Computed values

Formula	System	Theory	Remark	Result
free-standing (-111) slab of monoclinic (P21/c) Hf0.5Zr0.5O2 with 6 cation layers	Hf and Zr in alternate planes, 2×1 cell, bare, doped with 1 Si for Hf per 88 Å² cell, dopants in the outermost cation layer	one-shot HSE06 on r2SCAN+rVV10 orbitals and geometries	not checked against measurements	solution energy (taking up α-cristobalite and giving off monoclinic HfO2) 0.962 eV per Si
isolated (0001)-oriented La2O3 film with 6 cation layers, taken from the hexagonal P-3m1 structure	indexed on a 3.9 × 3.9 × 6.1 Å cell, 2×2 cell, bare, doped with 1 Si for La and 1 N for O per 53 Å² cell, dopants in the second cation layer	LDA on r2SCAN+rVV10 geometries	not checked against measurements	solution energy (taking up α-cristobalite and NH3 and giving off hexagonal La2O3 and H2O) 3.277 eV per Si; change on doping in the vacuum-level step (face near the dopants minus far face) 0.36 eV
free-standing slab model of the anatase (I41/amd) TiO2 (101) surface containing 6 cation layers	unpassivated slab, 2×1 in-plane supercell, 1 Si in place of Ti per 39 Å², dopants mid-slab	r2SCAN+rVV10	not checked against measurements	solution energy (taking up α-cristobalite and giving off rutile TiO2) 0.893 eV per Si; magnitude of the change on doping in the vacuum-level step 0.03 eV